First-principles data

Within r2SCAN, RuPt8 (space group I4/mmm) is found to have a permittivity at 633 nm (ε1) of -24 and a permittivity at 633 nm (ε2) of 28. Co3Ir (space group Pmmm) was studied in r2SCAN, where its width of hyperbolic range equals 0.00 eV and its mean interband ε2 from 800 to 2500 nm equals 46. Within r2SCAN, tetragonal YRuIr2B (space group P4/mmm, #123) is found to have a volume of 14.7 Å³ per atom. hexagonal Ti6FeSn2 (space group P-62m, #189) was studied in r2SCAN, where its magnetisation equals 0.020 T and its spin polarisation at Fermi level equals -2 %. Ca5CrN5 (space group C2/m) was studied in r2SCAN, where its bulk over shear modulus equals 1.77, its longitudinal sound speed equals 6.21 km/s, its transverse sound speed equals 3.53 km/s, its mean sound speed equals 3.92 km/s, its Debye temperature equals 445 K and its minimum lattice thermal conductivity equals 1.1 W/(m K). Within r2SCAN, rhombohedral Rb3Pt2O6 (space group R-3, #148) is found to have a plasma frequency of 0.88 eV, a rms Fermi velocity of 1.76 ×10⁵ m/s, a resistivity times mean free path of 125 ×10⁻¹⁶ Ω m², a lowest plasma frequency of 0.11 eV, a highest plasma frequency of 1.51 eV and a resistivity times mean free path along best axis of 42.6 ×10⁻¹⁶ Ω m². Within r2SCAN, orthorhombic Zr3O3N2 (space group Cmcm, #63) is found to have an elastic constant (C44) of 75.2 GPa, an elastic constant (C55) of 108 GPa and an elastic constant (C66) of 33.0 GPa. Within r2SCAN, tetragonal Y3Ir5B2 (space group P4/mbm, #127) is found to have a volume of 15.8 Å³ per atom.